{"formula": "tantalum disilicide (TaSi2)", "sg": "Fddd", "xc": "HSE06 hybrid DFT", "D(E) averaged from about 0.2 eV below to about 0.2 eV above EF [states/eV per atom]": 0.182}
{"formula": "ZrGaZn2", "sg": "I4/mmm", "case": "on the lattice of ZrGaAl2", "xc": "r2SCAN meta-GGA", "D(E) averaged from about 0.2 eV below to about 0.2 eV above EF [states/eV per atom]": 0.698, "mean magnitude of the group velocity on the Fermi surface [10⁵ m/s]": 4.822}
{"formula": "CsCoS2", "sg": "Immm", "case": "-2.4% uniaxial strain along [001]", "xc": "r2SCAN meta-GGA", "D(E) averaged from about 0.2 eV below to about 0.2 eV above EF [states/eV per atom]": 0.417, "spin polarization around the Fermi energy [%]": 56.90, "maximum local spin moment [Bohr magnetons]": 2.521, "strain energy [meV atom⁻¹]": 1.076, "uniaxial normal stress (compression negative) [GPa]": -0.494}
{"formula": "SnGe5", "sg": "P3m1", "xc": "WC", "D(E) averaged from about 0.2 eV below to about 0.2 eV above EF [states/eV per atom]": 0.058}
{"formula": "Ru3Si2", "sg": "P-3m1", "xc": "MS-PBEl", "D(E) averaged from about 0.2 eV below to about 0.2 eV above EF [states/eV per atom]": 1.013}
{"formula": "Ir2CoAl3", "sg": "P4/mmm", "xc": "r2SCAN meta-GGA", "D(E) averaged from about 0.2 eV below to about 0.2 eV above EF [states/eV per atom]": 0.181, "spin polarization around the Fermi energy [%]": 36.31, "maximum local spin moment [Bohr magnetons]": 0.706}
{"formula": "ScInBiO2", "sg": "I4mm", "xc": "DFT-LDA", "D(E) averaged from about 0.2 eV below to about 0.2 eV above EF [states/eV per atom]": 0.234}
{"formula": "PbGe4C", "sg": "I-4m2", "case": "at 3 GPa", "xc": "DFT (PBEsol)", "D(E) averaged from about 0.2 eV below to about 0.2 eV above EF [states/eV per atom]": 0.303}
{"formula": "cubic Laves phase LaIr2", "case": "on the lattice of NdIr2", "xc": "rMS-RPBEl", "D(E) averaged from about 0.2 eV below to about 0.2 eV above EF [states/eV per atom]": 0.581}
{"formula": "RuNi", "sg": "P4/nmm", "xc": "DFT-LDA", "D(E) averaged from about 0.2 eV below to about 0.2 eV above EF [states/eV per atom]": 1.246, "mean magnitude of the group velocity on the Fermi surface [10⁵ m/s]": 3.609}
{"formula": "MnAu5", "sg": "Cmmm", "case": "on the lattice of MnPd5", "xc": "r2SCAN+rVV10", "D(E) averaged from about 0.2 eV below to about 0.2 eV above EF [states/eV per atom]": 0.328, "spin polarization around the Fermi energy [%]": -18.80, "maximum local spin moment [Bohr magnetons]": 4.188}
{"formula": "Zr2FeZn", "sg": "P4/mmm", "xc": "DFT-LDA", "D(E) averaged from about 0.2 eV below to about 0.2 eV above EF [states/eV per atom]": 0.711, "mean magnitude of the group velocity on the Fermi surface [10⁵ m/s]": 3.160, "spin polarization around the Fermi energy [%]": 13.30, "maximum local spin moment [Bohr magnetons]": 0.956}
{"formula": "B19 VPt", "xc": "LAK", "remark": "doubtful: the average over energy may be far from the value at the Fermi level itself, and can even change the other way", "D(E) averaged from about 0.2 eV below to about 0.2 eV above EF [states/eV per atom]": 0.981}
{"formula": "Ti2NiB2", "sg": "P4/mbm", "case": "on the lattice of Ti2RuB2", "xc": "DFT-LDA", "D(E) averaged from about 0.2 eV below to about 0.2 eV above EF [states/eV per atom]": 0.899}
{"formula": "Y2AsO2", "sg": "I4/mmm", "xc": "WC", "D(E) averaged from about 0.2 eV below to about 0.2 eV above EF [states/eV per atom]": 0.156}
{"formula": "CdV2Te4", "sg": "C2/m", "xc": "DFT-LDA", "D(E) averaged from about 0.2 eV below to about 0.2 eV above EF [states/eV per atom]": 0.497, "spin polarization around the Fermi energy [%]": 81.70, "maximum local spin moment [Bohr magnetons]": 1.920}
{"formula": "Ta2Mo3Ni", "sg": "R-3m", "xc": "rSCAN", "D(E) averaged from about 0.2 eV below to about 0.2 eV above EF [states/eV per atom]": 1.198}
{"formula": "V6IrAl", "sg": "Pm-3", "xc": "DFT (PBEsol)", "D(E) averaged from about 0.2 eV below to about 0.2 eV above EF [states/eV per atom]": 0.936, "GH [GPa]": 101.4, "Young's modulus (Voigt–Reuss–Hill average) [GPa]": 263.0, "elastic stiffness constant C11 [GPa]": 383.2, "elastic stiffness constant C12 [GPa]": 132.4, "elastic stiffness constant C44 [GPa]": 87.88}
{"formula": "MoAs2", "sg": "C2/m", "case": "at 5 GPa", "xc": "HSE06 hybrid DFT", "D(E) averaged from about 0.2 eV below to about 0.2 eV above EF [states/eV per atom]": 0.187}
{"formula": "Ti4PdAu", "sg": "Cmmm", "xc": "HISS", "D(E) averaged from about 0.2 eV below to about 0.2 eV above EF [states/eV per atom]": 0.385}
{"formula": "CdRh2Al", "sg": "Fm-3m", "xc": "WC", "D(E) averaged from about 0.2 eV below to about 0.2 eV above EF [states/eV per atom]": 0.342, "mean magnitude of the group velocity on the Fermi surface [10⁵ m/s]": 6.431}
{"formula": "FePSe", "sg": "Pmn21", "xc": "optB86b-vdW", "D(E) averaged from about 0.2 eV below to about 0.2 eV above EF [states/eV per atom]": 0.487, "spin polarization around the Fermi energy [%]": -59.98, "maximum local spin moment [Bohr magnetons]": 0.754}
{"formula": "SnSTe", "sg": "P3m1", "xc": "rVV10", "D(E) averaged from about 0.2 eV below to about 0.2 eV above EF [states/eV per atom]": 0.409}
{"formula": "Cd2OTe", "sg": "P3m1", "case": "at 1 GPa", "xc": "r2SCAN+D3(BJ)", "D(E) averaged from about 0.2 eV below to about 0.2 eV above EF [states/eV per atom]": 0.214, "mean magnitude of the group velocity on the Fermi surface [10⁵ m/s]": 4.117}